First-principles data

formula & symmetry & functional & r2SCAN gap without the coupling [eV] \\
\hline
hafnium platinum bismuth antimonide (Hf3Pt4Bi2Sb2) & I-42m, tetragonal & r2SCAN & 0.54 \\
Al2GeTe & I-42d, tetragonal & r2SCAN & 1.35 \\
bismuth gold fluoride (Bi2Au5F21) & P-1, triclinic & r2SCAN & 2.12 \\
Rb2Sr2(CO3)3 & I2_13, cubic & r2SCAN & 5.33 \\